First-principles data

[DFT (PBEsol)] Ba2CuO3 (Immm), (100) surface, 7.6 Å film: specific surface energy = 1.01 J/m2
[WC] MoW (#123), (110) surface, 4.5 Å thick film (remark: doubtful: it includes the strain energy of another functional's geometry): specific surface energy = 3.28 J/m2
[DFT (PBE)] SnHfO4 (#14), (010) surface, 9.6 Å thick film (remark: doubtful: it includes the strain energy of another functional's geometry): specific surface energy = 1.20 J/m2
[MACE-MPA-0 (machine-learned potential)] β-TaNO (P21/c), (010) surface, 5.0 Å film: specific surface energy = 2.64 J/m2